| Compound | Space group | System | Method | Remark | Result |
|---|---|---|---|---|---|
| LaCu$_4$In | Cmmm, #65 | - | DFT-r2SCAN | - | heat of formation -0.23 eV per atom |
| MgAu4P2 | P42/mnm | - | MACE-MPA-0 (machine-learned potential) | - | average volume per atom 19.1 Å³ per atom |
| As$_2$STe$_2$ | P2/m, #10 | - | BEEF-vdW | - | heat of formation 0.02 eV per atom |
| SrCuBr$_4$ | I4/mcm, #140 | - | SevenNet-0 (machine-learned potential) | - | average volume per atom 30.5 Å³ per atom |
| Sr$_2$CuPd$_3$P$_4$ | P-4m2, #115 | - | DFT-HSE06 | doubtful: it includes the strain energy of another functional's geometry | heat of formation -0.79 eV per atom |
| Cd$_2$SbPO$_6$ | Cmcm, #63 | constrained to the Mg$_2$SbPO$_6$ lattice | DFT-r2SCAN | - | computed direct gap E$_g$,dir 3.378 eV |
| Mn$_2$Mo$_3$Pt$_2$Ni$_3$ | P4/mmm, #123 | - | DFT-PBEsol | - | computed electronic band gap 0.00 eV |
| AgZnTe2 | Amm2 | - | DFT-r2SCAN | doubtful: it includes the strain energy of another functional's geometry | heat of formation -0.23 eV per atom |
| Hf$_3$Zr$_3$GeSi$_2$ | P-62m, #189 | (11-20) biaxial strain, ε = +1.5% | DFT-r2SCAN | - | a 7.444 Å; lattice parameter c 3.789 Å; crystal density 8.680 g/cm³; mean NN distance 2.788 Å; min. Si–1NN distance 2.759 Å; longest Si bond length in the first coordination shell 2.967 Å |
| B$_2$Al$_4$Sb$_3$As$_3$ | P3m1, #156 | - | DFT-r2SCAN | doubtful: the gap is so narrow that the bands may be inverted | electron effective mass 0.16 m₀ |
| ordered PbCdS$_{0.5}$Se$_{1.5}$ | Cm, #8 | - | GLLB-SC | - | computed direct gap E$_g$,dir 1.459 eV |
| CH$_8$N$_4$O$_4$Se | P-1, #2 | - | MACE-MPA-0+D3(BJ) (machine-learned potential) | without LO-TO splitting | highest Γ-point phonon frequency 3351 1/cm |